DFT results

DFT (PBEsol) run on CoFe3 (P4/mmm) finished: mass density = 8.544 g/cm^3, average distance from each atom to its closest neighbor = 2.425 Å, unit-cell edge length a = 2.797 Å, lattice parameter c = 5.626 Å, mean distance d_avg of the 8 nearest atoms from the Co site = 2.423 Å
DFT (PBEsol) run on MgZnSe2 (Cm) finished: mass density = 4.235 g/cm^3, average distance from each atom to its closest neighbor = 2.476 Å, unit-cell edge length a = 15.10 Å, unit cell dimension b = 4.088 Å, lattice parameter c = 7.111 Å, lattice angle β of the conventional cell = 117.8 °
DFT (PBE) run on BiGaO3 (R-3c) finished: mass density = 8.987 g/cm^3, average distance from each atom to its closest neighbor = 2.080 Å, unit-cell edge length a = 5.596 Å, lattice parameter c = 13.36 Å, mean distance d_avg of the 3 nearest atoms from the Bi site = 2.354 Å
r²SCAN+D3(BJ) run on GeC (P-6m2) finished: mass density = 6.416 g/cm^3, average distance from each atom to its closest neighbor = 2.226 Å, unit-cell edge length a = 3.038 Å, lattice parameter c = 2.741 Å, closest interatomic contact involving germanium = 2.226 Å
DFT-LDA run on MgHgCu (Imma) finished: mass density = 9.353 g/cm^3, average distance from each atom to its closest neighbor = 2.672 Å, unit-cell edge length a = 5.060 Å, unit cell dimension b = 5.663 Å, lattice parameter c = 7.148 Å, mean distance d_avg of the 12 nearest atoms from the Hg site = 2.863 Å
PBE+D3(BJ) run on zincblende CdS (F-43m) finished: mass density = 4.811 g/cm^3, average distance from each atom to its closest neighbor = 2.530 Å, unit-cell edge length a = 5.843 Å, closest interatomic contact involving cadmium = 2.530 Å; vs expt.: density 4.82 g/cm³ (cubic), a = 5.833 Å (zincblende)
r2SCAN meta-GGA run on ordered Ta0.5Nb0.5C (Pm) finished: mass density = 10.23 g/cm^3, average distance from each atom to its closest neighbor = 2.154 Å, unit-cell edge length a = 5.175 Å, unit cell dimension b = 3.018 Å, lattice parameter c = 9.287 Å, lattice angle β of the conventional cell = 90.10 °
DFT (PBE) run on FeGa2 (P4/mmm) finished: mass density = 7.280 g/cm^3, average distance from each atom to its closest neighbor = 2.554 Å, unit-cell edge length a = 2.722 Å, lattice parameter c = 6.010 Å, mean distance d_avg of the 5 nearest atoms from the Ga site = 2.582 Å
DFT (PBEsol) run on VIn3O6 (R3) finished: mass density = 6.838 g/cm^3, average distance from each atom to its closest neighbor = 2.041 Å, unit-cell edge length a = 5.403 Å, lattice parameter c = 14.16 Å, mean distance d_avg of the 6 nearest atoms from the V site = 2.011 Å
DFT (PBEsol) run on HfSnS4 (P21/m) finished: mass density = 5.799 g/cm^3, average distance from each atom to its closest neighbor = 2.561 Å, unit-cell edge length a = 7.116 Å, unit cell dimension b = 3.726 Å, lattice parameter c = 9.496 Å, lattice angle β of the conventional cell = 104.6 °
DFT (PBEsol) run on Cs2Ag2SiGeO6 (C2) finished: mass density = 5.305 g/cm^3, average distance from each atom to its closest neighbor = 1.958 Å, unit-cell edge length a = 6.218 Å, unit cell dimension b = 13.18 Å, lattice parameter c = 5.247 Å, lattice angle β of the conventional cell = 99.04 °
DFT (PBEsol) run on NbSi2C3 (P3m1) finished: mass density = 4.431 g/cm^3, average distance from each atom to its closest neighbor = 1.929 Å, unit-cell edge length a = 3.155 Å, lattice parameter c = 16.09 Å, mean distance d_avg of the 4 nearest atoms from the Nb site = 2.066 Å
r2SCAN meta-GGA run on ordered Cd0.75Zn0.25Se (Pc) finished: mass density = 5.474 g/cm^3, average distance from each atom to its closest neighbor = 2.555 Å, unit-cell edge length a = 6.963 Å, unit cell dimension b = 8.524 Å, lattice parameter c = 7.345 Å, lattice angle β of the conventional cell = 90.02 °
DFT (PBE) run on CaPbHfTiO6 (P-421m) finished: mass density = 7.393 g/cm^3, average distance from each atom to its closest neighbor = 2.112 Å, unit-cell edge length a = 5.617 Å, lattice parameter c = 8.111 Å
DFT (PBE) run on SnSb7 (R3m) finished: mass density = 6.374 g/cm^3, average distance from each atom to its closest neighbor = 2.935 Å, unit-cell edge length a = 8.668 Å, lattice parameter c = 11.66 Å, mean distance d_avg of the 6 nearest atoms from the Sn site = 3.175 Å
DFT (PBE) run on WAl (P-6m2) finished: mass density = 11.17 g/cm^3, average distance from each atom to its closest neighbor = 2.768 Å, unit-cell edge length a = 2.852 Å, lattice parameter c = 4.449 Å, mean distance d_avg of the 12 nearest atoms from the W site = 2.810 Å
DFT (PBE) run on Sc3B5N8 (C2) finished: mass density = 3.038 g/cm^3, average distance from each atom to its closest neighbor = 1.576 Å, unit-cell edge length a = 12.55 Å, unit cell dimension b = 4.674 Å, lattice parameter c = 5.702 Å, lattice angle β of the conventional cell = 100.3 °
DFT (PBEsol) run on BaSnHf2O6 (P4/mmm) finished: mass density = 8.329 g/cm^3, average distance from each atom to its closest neighbor = 2.232 Å, unit-cell edge length a = 4.135 Å, lattice parameter c = 8.266 Å, mean distance d_avg of the 6 nearest atoms from the Hf site = 2.067 Å
DFT (PBEsol) run on TiCoPtAl (P4mm) finished: mass density = 10.09 g/cm^3, average distance from each atom to its closest neighbor = 2.570 Å, unit-cell edge length a = 3.100 Å, lattice parameter c = 5.632 Å, mean distance d_avg of the 14 nearest atoms from the Pt site = 2.803 Å
DFT (PBE) run on InAl3B2N6 (P3m1) finished: mass density = 4.209 g/cm^3, average distance from each atom to its closest neighbor = 1.752 Å, unit-cell edge length a = 3.025 Å, lattice parameter c = 15.00 Å, mean distance d_avg of the 4 nearest atoms from the In site = 2.081 Å
PBE+D3(BJ) run on TiMoS2Se2 (P3m1) finished: mass density = 5.342 g/cm^3, average distance from each atom to its closest neighbor = 2.452 Å, unit-cell edge length a = 3.286 Å, lattice parameter c = 12.16 Å, mean distance d_avg of the 6 nearest atoms from the Ti site = 2.472 Å
DFT (PBEsol) run on NiCoSi4 (P4/mmm) finished: mass density = 5.032 g/cm^3, average distance from each atom to its closest neighbor = 2.301 Å, unit-cell edge length a = 3.766 Å, lattice parameter c = 5.350 Å, mean distance d_avg of the 8 nearest atoms from the Ni site = 2.323 Å
r2SCAN meta-GGA run on YAl3O6 (R3) finished: mass density = 4.606 g/cm^3, average distance from each atom to its closest neighbor = 1.903 Å, unit-cell edge length a = 5.019 Å, lattice parameter c = 13.18 Å, mean distance d_avg of the 6 nearest atoms from the Y site = 2.303 Å
DFT (PBEsol) run on Na (Im-3m) finished: mass density = 1.050 g/cm^3, average distance from each atom to its closest neighbor = 3.615 Å, unit-cell edge length a = 4.174 Å, mean distance d_avg of the 8 nearest atoms from the Na site = 3.615 Å; vs expt.: density 970 kg/m³ (at STP), a = 4.28 Å (bcc, 298 K)